Simulation summary

Substitutional Ni in diamond-cubic Ge (net spin 2 μB at charge 0 and 1 μB at charge -1) was studied in r2SCAN meta-GGA (remark: the spin is unsure), where its generalized coordinate change ΔQ, charge states 0/-1 equals 2.98 amu^½ Å and its max. atomic displacement, 0/-1 equals 0.15 Å.

(111) cleavage with Mg replacing Cu atoms at the fracture plane in Cu [Fm3̄m] (4.52 Mg per nm² or 1 per 4 primitive cells of the plane, neutral cell, cut between atomic planes 2.06 Å apart) was studied in PBEsol on rescaled r2SCAN geometries (remark: the same calculation in r2SCAN missed its lab check), where its change in relaxed cleavage energy per magnesium atom (energy of segregation from the crystal to the cleaved surface, negative means embrittlement) equals -0.70 eV and its relaxed (W_sep − W_sep,pure)/W_sep,pure equals -15.5 %.

Within ωB97X-D3(BJ), the transition state of the gas-phase protolysis MoCp(CO)2(NO) + HI → MoI(CO)2(NO) + CpH (singlet path) is found to have an imaginary frequency ν‡ (absolute value) of 1026 cm^-1 and a Hirshfeld charge of the first reactant fragment of 0.36 e.

Within ωB97X-D3(BJ), gaseous GeMeBr3⁻ (doublet, anion of: tribromo(methyl)germane) is found to have a Ge partial atomic charge (Hirshfeld) of 0.19 e, a Hirshfeld partial charge on the methyl (Me) ligand of -0.17 e, a minimum Hirshfeld charge on a single Br atom of -0.37 e, a maximum Hirshfeld atomic charge q_max(Br) of -0.28 e, an integrated spin density on the Ge atom (Hirshfeld partitioning) of 0.40 and a spin population on the CH₃ ligand from Hirshfeld analysis of 0.06.

gaseous Ru(CO)⁻ (doublet, anion of: carbonylruthenium) was studied in ωB97X-D3(BJ), where its ω_harm (mode 1 of 4, numbered by increasing wavenumber) equals 406 cm^-1, its ω_harm (mode 2 of 4, numbered by increasing wavenumber) equals 407 cm^-1, its ω_harm (mode 3 of 4, numbered by increasing wavenumber) equals 589 cm^-1 and its ω_harm (mode 4 of 4, numbered by increasing wavenumber) equals 1857 cm^-1.

NH₃(ads) → NH₂(ads) + H(ads) on Mo(110) at a CO precoverage of 7.1 nm⁻² (1.12 nm² cell) was studied in harmonic transition-state theory on rev-vdW-DF2 (remark: this method missed its lab check on clean surfaces' barriers; the layer rearranges into a higher form than its reference, and a lower one may exist), where its log10 k_fwd (s⁻¹) at 200 °C equals 2.8, its log10 k_fwd (s⁻¹) at 300 °C equals 4.5, its log10 k_fwd (s⁻¹) at 400 °C equals 5.7 and its log10(k_rev/s⁻¹) at 300 °C, per site at unit coverages equals 1.1.

Within HISS, low-density amorphous InGaZnO₄ (mass density 5.53 g/cm³) containing an H_i defect (mean over samples) (remark: a learned potential made the glass; not checked against measurements) is found to have a thermodynamic transition level (+1/-1) below EC (most favorable site per charge state, only hydride configurations at q = -1) of -0.42 eV.

the Si etch reaction in which HF₂⁻(aq) accompanied by NH₄⁺(aq) cleaves the Si-Si bond of the model cluster Si(OH)₃-SiH₃ (3 further explicit waters, etchant at 1 mol/L, its parts already together, associative path) was studied in PBE0-D3(BJ)/SMD//B3LYP-D4 (remark: this method missed its lab check), where its Gibbs free energy of the reactant complex relative to the separated reactants at 25 °C equals 7.4 kJ mol⁻¹, its relative Gibbs energy of TS1 (Si-F formation, 25 °C, separated reactants taken as zero) equals 45.0 kJ mol⁻¹, its ΔG for forming the first intermediate, an adduct, from the separate reactants at 25 °C equals 28.3 kJ mol⁻¹, its ΔG‡ of TS2 (Si–Si scission, 25 °C) measured from the separated reactants equals 60.7 kJ mol⁻¹, its ΔG(separated reactants → Int2) at 25 °C, with the bond cleaved and a new substituent on the central atom equals 40.6 kJ mol⁻¹ and its TS3 free energy relative to the reactants at infinite separation (Si-F bond-forming step with H transfer, T = 25 °C) equals 81.7 kJ mol⁻¹.

Within CCSD(T)//ωB97X-D3(BJ), the gas-phase dissociation SiCl2(PH3) → SiCl2 + PH3 (remark: not checked against measurements) is found to have a BDE(0 K) of 0.26 eV.

Within r2SCAN meta-GGA, a Zn atom (bonded to 4 O; 3.13 Å from the defect) at an O vacancy holding one H (charge +1; as H on metal; the missing O was bonded to 1 Ga and 2 Zn; nearest metals Zn at 1.7 Å, Zn at 1.8 Å, Ga at 2.6 Å, Zn at 3.1 Å and Ga at 3.2 Å) in a-In–Ga–Zn–O with cation ratio In:Ga:Zn = 1:1:2 (remark: such values missed their lab check; a learned potential made the glass) is found to have an electric quadrupole interaction constant C_Q(⁶⁷Zn) of -27.3 MHz and an electric field gradient asymmetry parameter of 0.25.

Co(Me-amd)2 adsorbed on Co(0001) (Me-amd: N,N'-dimethylacetamidinate) was studied in RPBE//rev-vdW-DF2 (remark: the same calculation in rev-vdW-DF2 missed its lab check), where its E_ads (negative if bound) equals 0.11 eV and its reaction energy to form it from solid cobalt and gaseous CH₄, NH₃ and H₂ equals 12.36 eV.

Within PBE0-D3(BJ)//ωB97X-D3(BJ), the reaction HfF₂(OH)(g) → HfF₂(g) + OH(g) (remark: not checked against measurements; the spin-orbit correction may lower a closed shell slightly too much) is found to have a BDE(0 K) of 5.60 eV.

Within r2SCAN + T-matrix and Boltzmann transport, a B substitutional on Si in beta-Si₃N₄ (charge -1, no free-carrier scattering, 1e20 defects/cm³, averaged over directions) (remark: this method missed its lab check on dopants that give free carriers; the defect's scattering is probably a little low; this method makes the pure crystal's conductivity far too high) is found to have a κph at room temperature for a 20 nm phonon-boundary scattering length of 22.3 W/mK, a κph at room temperature for a 100 nm phonon-boundary scattering length of 54.9 W/mK and a κph at room temperature for a 1000 nm phonon-boundary scattering length of 115 W/mK.

substitutional Ag on one Si site 4.1 Å below the Si-terminated NbSi₂(101̄2) surface was studied in r2SCAN+rVV10 on rescaled rev-vdW-DF2 geometries (remark: the same calculation in rev-vdW-DF2 missed its lab check on pure metals), where its energy to replace one silicon atom with silver using the elemental solids as reservoirs equals 2.61 eV.

Within r2SCAN meta-GGA, a Ga atom (bonded to 5 O; 3.77 Å from the defect) at interstitial H (charge -1; as H on metal; nearest metals Ga at 1.8 Å, In at 1.8 Å, In at 2.9 Å, Ga at 3.0 Å and Ga at 3.3 Å) in In-Ga-O in the amorphous phase (In:Ga at. ratio 2:1) (remark: such values missed their lab check; a learned potential made the glass; usually not the lowest form at this charge) is found to have a ⁷¹Ga quadrupolar coupling constant C_Q of -23.4 MHz and an electric field gradient asymmetry parameter of 0.14.

A Zn substitutional on La in hexagonal La₂O₃ (net spin 1 μB at charge -2 and 0 μB at charge -3) was studied in r2SCAN meta-GGA (remark: one charge is never the lowest (negative U)), where its generalized coordinate change ΔQ, charge states -2/-3 equals 4.69 amu^½ Å and its max. atomic displacement, -2/-3 equals 0.46 Å.